Calculated properties

We ran DFT-r2SCAN on Au7Ga3 (space group P63mc) and found that its nearest neighbours (Au–Ga) is 2.62 Å. When orthorhombic Bi3In2Sr3 (space group Cmcm) is calculated with r2SCAN+rVV10, the nearest neighbours (In–Bi) is 3.09 Å, the nearest neighbours (Sr–Bi) is 3.40 Å and the nearest neighbours (Sr–In) is 3.43 Å. When tetragonal AlNi3Ca2As4 (space group P-4m2) is calculated with DFT-r2SCAN, the nearest neighbours (Ni–As) is 2.37 Å, the nearest neighbours (Al–As) is 2.52 Å and the nearest neighbours (Ca–Ni) is 3.12 Å. When tetragonal IrNiMg4 (space group P4/mmm) is calculated with DFT-r2SCAN, the nearest neighbours (Mg–Ir) is 2.65 Å and the nearest neighbours (Mg–Ni) is 2.65 Å. When hexagonal Ga2Th (space group P6/mmm) is calculated with DFT-r2SCAN, the nearest neighbours (Ga–Ga) is 2.44 Å and the nearest neighbours (Th–Ga) is 3.25 Å. We ran DFT-r2SCAN on Li2CaCeS4 (space group P2/m) and found that its nearest neighbours (Li–S) is 2.66 Å, its nearest neighbours (Ce–S) is 2.68 Å and its nearest neighbours (Ca–S) is 2.80 Å. We ran DFT-r2SCAN on monoclinic Mo2AmO7F (space group P2/c) and found that its nearest neighbours (Mo–O) is 1.70 Å and its nearest neighbours (Am–F) is 2.21 Å. We ran r2SCAN+rVV10 on tetragonal Ag3Ba2LiSb4 (space group P-4m2) and found that its nearest neighbours (Ag–Sb) is 2.73 Å, its nearest neighbours (Li–Sb) is 2.84 Å and its nearest neighbours (Ba–Sb) is 3.62 Å. When tetragonal PtNiTa4 (space group P4/mcc) is calculated with DFT-r2SCAN, the nearest neighbours (Ni–Ni) is 2.51 Å, the nearest neighbours (Pt–Pt) is 2.51 Å and the nearest neighbours (Ta–Ni) is 2.62 Å. We ran DFT-r2SCAN on orthorhombic NaB3O5 (space group Pna21) and found that its nearest neighbours (B–O) is 1.35 Å and its nearest neighbours (Na–O) is 2.24 Å. We ran DFT-r2SCAN on tetragonal RhPt2Ge (space group P4/mmm) and found that its nearest neighbours (Pt–Pt) is 2.72 Å and its nearest neighbours (Rh–Ge) is 2.72 Å. When rhombohedral NpBi3Tl3Se8 (space group R-3m) is calculated with r2SCAN+rVV10, the nearest neighbours (Np–Se) is 2.85 Å, the nearest neighbours (Bi–Se) is 2.94 Å and the nearest neighbours (Tl–Se) is 3.24 Å. When Cs2AcPu3O12 (space group C2/m) is calculated with DFT-r2SCAN, the nearest neighbours (Pu–O) is 1.79 Å, the nearest neighbours (Ac–O) is 2.65 Å and the nearest neighbours (Cs–O) is 2.93 Å. When triclinic Ti5Cr2O13 (space group P-1) is calculated with r2SCAN+U, the nearest neighbours (Ti–O) is 1.87 Å and the nearest neighbours (Cr–O) is 1.93 Å. When C13H14CuN2O6 (space group P-1) is calculated with r2SCAN+rVV10, the nearest neighbours (Cu–O) is 1.89 Å. When Tl3SiTe3 (space group P-1) is calculated with r2SCAN+rVV10, the nearest neighbours (Si–Si) is 2.34 Å, the nearest neighbours (Si–Te) is 2.50 Å and the nearest neighbours (Tl–Te) is 3.29 Å. When monoclinic CaI2·4H2O (space group P21/c) is calculated with r2SCAN+rVV10, the nearest neighbours (O–H) is 0.97 Å, the nearest neighbours (Ca–O) is 2.32 Å and the nearest neighbours (H–I) is 2.55 Å. We ran DFT-r2SCAN on tetragonal Ni4Ca2SiP3 (space group P4mm) and found that its nearest neighbours (Ni–P) is 2.26 Å, its nearest neighbours (Ni–Si) is 2.29 Å and its nearest neighbours (Ca–P) is 2.99 Å. We ran DFT-r2SCAN on Ca2RhPtZn (space group Imm2) and found that its nearest neighbours (Rh–Zn) is 2.52 Å, its nearest neighbours (Pt–Zn) is 2.59 Å and its nearest neighbours (Ca–Rh) is 2.99 Å. We ran DFT-r2SCAN on tetragonal Ga3Pt4MnCa2 (space group P-4m2) and found that its nearest neighbours (Pt–Ga) is 2.48 Å, its nearest neighbours (Mn–Pt) is 2.57 Å and its nearest neighbours (Ca–Pt) is 3.17 Å. We ran DFT-r2SCAN on trigonal Cs3TlSe2O6 (space group P-3m1) and found that its nearest neighbours (Se–O) is 1.70 Å, its nearest neighbours (Tl–O) is 2.80 Å and its nearest neighbours (Cs–O) is 3.12 Å. When cubic RhMnSb (space group F-43m) is calculated with DFT-r2SCAN, the nearest neighbours (Mn–Rh) is 2.64 Å and the nearest neighbours (Rh–Sb) is 2.64 Å. We ran DFT-r2SCAN on monoclinic Ga3Cu2La2 (space group C2/m) and found that its nearest neighbours (Cu–Ga) is 2.54 Å, its nearest neighbours (Ga–Ga) is 2.56 Å and its nearest neighbours (La–Cu) is 3.09 Å. We ran DFT-r2SCAN on tetragonal GaAgSr4 (space group P4/mmm) and found that its nearest neighbours (Sr–Ga) is 3.36 Å and its nearest neighbours (Sr–Ag) is 3.37 Å.